| Compound | Space group | System | Theory | Mean radial displacement of the defect's first coordination shell (positive outward) [angstrom] | Largest displacement magnitude among host-lattice atoms [angstrom] |
|---|---|---|---|---|---|
| orthorhombic ZrHf2CN2 | Imm2, No. 44 | v_Zr (q = 0) defect, (001) biaxial strain ε = -1% (indexed on the ordered crystal's axes), 30 atoms per cell | LDA | 0.082 | 0.096 |
| monoclinic Sc2YN3 | C2/m, No. 12 | v_N (q = 0) defect (site 3 of 4), calculated in a cell of 24 atoms | r2SCAN | 0.056 | 0.122 |
| cubic In3NbN4 | Pm-3m, No. 221 | v_N (q = 0) defect (next to 6 In), calculated in a cell of 32 atoms | PBEsol | -0.059 | 0.414 |
| cubic barium zirconate | Pm-3m, No. 221 | v_Zr (q = 0) defect, calculated in a cell of 35 atoms | PBEsol | 0.120 | 0.273 |